Computed values

## thermal ALD of Ir on Ir(100) from Ir(hfac)(CO)2, then HCOOH, doses: 10 Pa for 2 s then 100 Pa for 10 s, with 5 s purges, hfac: hexafluoroacetylacetonate
a mean-field microkinetic model on optB88-vdW//rev-vdW-DF2 (worse than guessing on published processes) results
remark: this model missed its lab check; the model has no sink for the precursor's carbon, so any that stays limits growth; self-limited growth, with solid C favoured
net growth per cycle (GPC) of Ir at 400 °C: 2.0 atoms/nm²